Calculated properties

1. body-centered cubic Pb: PBEsol+D3(BJ) density of states within about 0.2 eV of the Fermi level 0.552 states/eV per atom, mean Fermi velocity 14.08 10⁵ m/s
2. Ge4As2BrI in No. 8: PBE (remark: doubtful) density of states within about 0.2 eV of the Fermi level 0.037 states/eV per atom
3. TiW7 in Cmmm: optB88-vdW density of states within about 0.2 eV of the Fermi level 0.586 states/eV per atom
4. titanium tantalum niobium nitride TiTaNbN3 in No. 44: PBE density of states within about 0.2 eV of the Fermi level 0.403 states/eV per atom
5. nickel palladium silicide NiPdSi2 in No. 11: LAK density of states within about 0.2 eV of the Fermi level 0.329 states/eV per atom
6. L10 NiCu, uniaxial strain ε = +0.5% along [110]: LDA (remark: doubtful) density of states within about 0.2 eV of the Fermi level 1.092 states/eV per atom
7. ordered W0.5Mo0.5N in No. 51, +3% [010] uniaxial strain, lateral dimensions fixed: r2SCAN density of states within about 0.2 eV of the Fermi level 0.408 states/eV per atom, energy relative to the unstrained cell 16.45 meV/atom, uniaxial stress, positive in tension 17.24 GPa
8. YSbTe4 in P-6m2, at 3 GPa: PBEsol density of states within about 0.2 eV of the Fermi level 0.614 states/eV per atom